Calculated properties

Compound; Symmetry; Method; Shear modulus G [GPa]; E-modulus [GPa]
In2CdCl6; P312; r2SCAN+rVV10; 7; 18